Compound & Symmetry & Functional & Result \\
\hline
La₂Ni₄PdSi₃ & P-4m2, no. 115 & r2SCAN meta-GGA & Pd quadrupolar coupling constant CQ (absolute value) 91.9 MHz; highest ν_NQR(Pd) 27.6 MHz \\
YScIn2O6 & R3 & r2SCAN meta-GGA & ab-plane effective electron mass 0.42 m₀; electron mass parallel to the c-axis 0.39 m₀ \\